DFT results

According to HSE06, the (112̄0) CaZnSbH surface (#166) (10.8-Å-thick slab) has an ionization energy of 4.54 eV.
According to rVV10, a nanosheet of cadmium dibromide (#166) (1L nanosheet) has an ionization energy of 7.31 eV.
According to r2SCAN, the (0 1 0) Cs₂Cd₂OSe₂ surface (#12) (10.8-Å-thick slab) has an ionization energy of 4.61 eV.
At the PBEsol level, the (1 0 0) Pb₃SeTe₂ surface (#59) (4.5-Å-thick slab) shows an ionization energy of 4.56 eV.